Calculated properties

We ran r2SCAN+rVV10 on one Sr atom on suspended single-layer 1H-MoSe2 with one O substituting for Se on the upper side (as-landed position, atom supplied from below) and found that its Bader charge of Sr is 1.11 e, its Hirshfeld atomic spin moment, Sr is 0.61 μB, its M_tot is 2 μB and its d_min(Sr–Se) is 3.02 Å.